Simulation summary

Formula  Space group  System  Method  Remark  Surface energy [J/m2]
MgGeN2  P3m1  (11-20) surface, 9.7 Å film  PBE+D3(BJ)  doubtful: it includes the strain energy of another functional's geometry  1.46
ZnO(100) slab  P4₂/mnm  11.0 Å thick film  DFT (PBEsol)  -  0.68